Simulation summary

| formula | case | functional | remark | vacuum level shift relative to the unmodified surface, referenced to the electrostatic potential deep in the slab [eV] |
|---|---|---|---|---|
| 4H-polytype SiC(000-1) with a single H on each top C atom, after it has adsorbed 2.0 H per nm² | lateral cell area of 0.98 nm² | RPBE//r2SCAN+rVV10 | a rebuilt layer, which a real surface needn't reach; on the hexagonally stacked one of this polytype's two terraces; r2SCAN+rVV10 missed its lab check on level shifts | 0.23 |
| initially bare diamond(100), with symmetric dimers (2×1), after adsorbing 4.0 HF per nm² | lateral cell area of 1.01 nm² | HSE06//r2SCAN+rVV10 | r2SCAN+rVV10 missed its lab check on level shifts; r2SCAN+rVV10's magnetism here may be an artefact | -0.17 |